Simulation summary

- chalcopyrite CuAlSe2: BLYP ΔEf -0.76 eV per atom
- spinel ZnFe2O4: BEEF-vdW, with its ensemble's spread ΔEf -1.30 eV per atom [observed: formation enthalpy = -1171.6 kJ/mol (298 K)]